rhodium silicide in Pnma, Ar at an interstitial site (Ar(i)), another low-energy configuration, substitutional Ar on the Si sublattice with the ejected Si left off-lattice, Ar with 6 Rh and 1 Si neighbors and 0.51 Å from the closest Si site of the perfect crystal / r²SCAN / shortest Ar-Rh interatomic distance 2.36 Å / shortest Ar-Si interatomic distance 2.80 Å